amorphous form of InGaZnO4, O atom (bonded to 1 In, 2 Ga and 1 Zn; 2.70 Å from the defect) at interstitial H (charge -1; as H on metal; nearest metals Ga at 1.6 Å, Zn at 1.8 Å, Ga at 2.9 Å, In at 3.0 Å and Ga at 3.2 Å)
functional: r²SCAN
remark: not checked against measurements; a learned potential made the glass; usually not the lowest form at this charge; without the cell's charged background, about 0.2 eV higher per unit of positive charge; with the core hole its sign may differ
initial-state O 1s core-level binding energy shift relative to the O average in the defect-free film: -0.09 eV
defect-induced initial-state shift in the O 1s binding energy of the same atom: -0.46 eV